Simulation summary

[PET-OMat-S (machine-learned potential)] Ti₂TaNbSi₂Ge₂ in Pmm2, (1+1) SL: bulk modulus K = 143 GPa
[MACE-MPA-0 (machine-learned potential)] PdPtGeSi in Pc, (2+2) SL: bulk modulus K = 143 GPa
[PET-MAD-S 1.6 (machine-learned potential)] Al₂NP in P3m1: bulk modulus K = 123 GPa
[MACE-MPA-0 (machine-learned potential)] FeWSi2 in Amm2: bulk modulus K = 176 GPa
[DFT-PBE] CsRbSe in P4/nmm, (1+1) SL: bulk modulus K = 13 GPa
[SevenNet-0 (machine-learned potential)] Co₂Pd₂GeSi₃ in Pm: bulk modulus K = 168 GPa
[PET-MAD-S 1.6 (machine-learned potential)] HfZrCN in P3m1, 2 + 2 superlattice: bulk modulus K = 211 GPa
[PET-OMAD-S (machine-learned potential)] CsLuScCAs in P4mm, 1 + 1 superlattice: bulk modulus K = 32 GPa
[PET-OMat-S (machine-learned potential)] RhNiCu in P3m1: bulk modulus K = 182 GPa
[MACE-MPA-0 (machine-learned potential)] CoPt2Cu3 in P3m1: bulk modulus K = 183 GPa
[SevenNet-0 (machine-learned potential)] Fe₂CoPt₃NiRh in Pmm2, (1+1) SL: bulk modulus K = 169 GPa
[SevenNet-0 (machine-learned potential)] Sc2TaNbAuAg in Cm, 1 + 1 superlattice: bulk modulus K = 111 GPa
[DFT-PBEsol] KSnSb in P6₃mc: bulk modulus K = 23 GPa
[r2SCAN+D3(BJ)] CaH₂ (calcium hydride) in Fm3̄m: bulk modulus K = 46 GPa
[PET-MAD-S 1.6 (machine-learned potential)] Mo6IrPt in P-4m2, 2 + 2 superlattice: bulk modulus K = 214 GPa
[PET-MAD-S 1.6 (machine-learned potential)] ZnHg2STe2 in P3m1: bulk modulus K = 45 GPa